First-principles data

According to r2SCAN+D3(BJ), ordered NbVS2.5Se1.5 (#156) (at 3 gigapascals) has a net spin moment of 0.19 μB per atom.
According to rMS-RPBEl, Ti4NbCo5 (#123) (remark: doubtful) has a net spin moment of 0.39 μB per atom.
According to r2SCAN+SOC, KFeO3 (#221) (lattice fixed to that of KOsO3) has a net spin moment of 0.90 μB per atom.
According to MGGAC, MnFe4Pd2Ni (#123) (+1.2% [100] uniaxial strain) has a net spin moment of 2.17 μB per atom.
According to PBEsol, Fe2YO (Imma) (-1.5% uniaxial strain along [010]) has a net spin moment of 0.15 μB per atom.
According to SCAN, Fe2AsI (#160) (lattice fixed to that of Fe2AsBr) has a net spin moment of 1.15 μB per atom.
At the PBEsol+SOC level, CuMoO4 (Cmcm) (+2.4% uniaxial strain along [100]) shows a net spin moment of 0.17 μB per atom.
According to r2SCAN-L, Os4FeGa5 (#123) ((110) in-plane biaxial strain of -1.6%) has a net spin moment of 0.16 μB per atom.
At the PBEsol level, Fe6BGe2 (#189) shows a net spin moment of 1.39 μB per atom.
At the MS1 level, AgCo4 (#87) shows a net spin moment of 1.43 μB per atom.
At the SOGGA11 level, MnPt7 (#139) (+1.5% [001] uniaxial strain) shows a net spin moment of 0.00 μB per atom.
According to AM05, Mn2CuGe (#123) (90° spiral magnetic order) has a net spin moment of 0.00 μB per atom.